Computed values

According to TASK, Zn4MgSe3Te2 [R3m] has a hole conductivity effective mass (directional harmonic mean) of 0.340 m_0.